1. zirconium(III) nitride (ZrN) [Fm3̄m], strained along the (110) plane normal, no lateral cell relaxation: DFT (r2SCAN) (remark: past the first instability in r2SCAN) true tensile stress (at 18% tensile strain) 45.1 GPa, true tensile stress (at 21% tensile strain) 47.3 GPa, true tensile stress (at 24% tensile strain) 48.3 GPa, true tensile stress (at 27% tensile strain) 48.4 GPa, true tensile stress (at 30% tensile strain) 48.1 GPa, true tensile stress (at 33% tensile strain) 47.5 GPa
2. copper (Cu) [Fm3̄m], ordered alloy with Pd substituting for 1 of 16 Cu atoms, neutral Cu₁₅Pd cell of space group Im-3m, uniaxial tension along [110], other stress components relaxed: DFT (r2SCAN) true tensile stress (at 10% tensile strain) 4.66 GPa
3. elemental phosphorus (P) [Cmce], A17 structure with a shortest and b longest, pulled along [010], remaining stresses zero: rev-vdW-DF2 true tensile stress (at 1% tensile strain) 0.50 GPa, true tensile stress (at 2.5% tensile strain) 1.13 GPa, true tensile stress (at 5% tensile strain) 1.88 GPa
4. germanium (Ge) [Fd3̄m], ordered alloy with Si substituting for 1 of 16 Ge atoms, Ge₁₅Si (R3m), uncharged cell, stretched in the [111] direction with all other strains free to relax: RPBE true tensile stress (at 15% tensile strain) 11.2 GPa, true tensile stress (at 17.5% tensile strain) 11.3 GPa, true tensile stress (at 18.8% tensile strain) 11.1 GPa, true tensile stress (at 20% tensile strain) 10.6 GPa
5. Ti₂AlC [P6₃/mmc], MAX phase, [101̄0] uniaxial tension, transverse stresses relaxed: DFT (r2SCAN) (remark: past the first instability in r2SCAN) true tensile stress (at 15% tensile strain) 28.6 GPa, true tensile stress (at 17.5% tensile strain) 30.0 GPa, true tensile stress (at 20% tensile strain) 30.3 GPa, true tensile stress (at 22.5% tensile strain) 29.8 GPa, true tensile stress (at 25% tensile strain) 28.3 GPa
6. molybdenum hemicarbide (Mo₂C) [Pbcn], ζ-Fe₂N-type structure (a < c < b), uniaxial tension along [010], other stresses relaxed: DFT (PBEsol) (remark: past the first instability in r2SCAN) true tensile stress (at 12.5% tensile strain) 34.0 GPa, true tensile stress (at 15% tensile strain) 36.2 GPa, true tensile stress (at 17.5% tensile strain) 36.7 GPa, true tensile stress (at 20% tensile strain) 36.4 GPa, true tensile stress (at 22.5% tensile strain) 36.6 GPa, true tensile stress (at 25% tensile strain) 36.8 GPa
7. molybdenum (Mo) [Im3̄m], ordered alloy with Cd substituting for 1 of 16 Mo atoms, charge-neutral Mo₁₅Cd cell with Pm-3m symmetry, uniaxial tensile loading along [100], all other stress components relaxed to zero: RPBE true tensile stress (at 1% tensile strain) 2.78 GPa, true tensile stress (at 2.5% tensile strain) 6.65 GPa, true tensile stress (at 5% tensile strain) 12.2 GPa, true tensile stress (at 7.5% tensile strain) 16.6 GPa, true tensile stress (at 10% tensile strain) 19.5 GPa, true tensile stress (at 11.7% tensile strain) 19.9 GPa
8. niobium(III) nitride (NbN) [Fm3̄m], strained along the (100) plane normal, no lateral cell relaxation: DFT (r2SCAN) (remark: in r2SCAN the structure is unstable, or nearly so, even before it's strained) true tensile stress (at 18% tensile strain) 34.1 GPa
9. titanium monoaluminide (TiAl) [P4/mmm], L1₀, uniaxial tension along [110], other stresses relaxed: RPBE (remark: past the first instability in r2SCAN) true tensile stress (at 7.5% tensile strain) 7.69 GPa, true tensile stress (at 10% tensile strain) 8.88 GPa, true tensile stress (at 12.5% tensile strain) 9.59 GPa, true tensile stress (at 13.8% tensile strain) 9.68 GPa, true tensile stress (at 15% tensile strain) 9.59 GPa, true tensile stress (at 15.6% tensile strain) 9.44 GPa
10. elemental ruthenium (Ru) [P6₃/mmc], ordered alloy with Pb substituting for 1 of 16 Ru atoms, Ru₁₅Pb (P6̄m2), uncharged cell, stretched in the [0001] direction with all other strains free to relax: DFT (PBEsol) true tensile stress (at 1% tensile strain) 4.59 GPa, true tensile stress (at 2.5% tensile strain) 10.9 GPa, true tensile stress (at 5% tensile strain) 20.1 GPa, true tensile stress (at 7.5% tensile strain) 27.0 GPa, true tensile stress (at 10% tensile strain) 30.8 GPa, true tensile stress (at 12.5% tensile strain) 31.4 GPa
11. cobalt metal (Co) [P6₃/mmc], under uniaxial tension along [21̄1̄3], all other stress components relaxed: DFT (r2SCAN) true tensile stress (at 7.8% tensile strain) 11.1 GPa
12. IrSi [Pnma], MnP-type structure, axes b < a < c, in tension along [100], other stresses relaxed: DFT (PBEsol) (remark: past the peak, where the crystal may have given way) true tensile stress (at 5% tensile strain) 11.6 GPa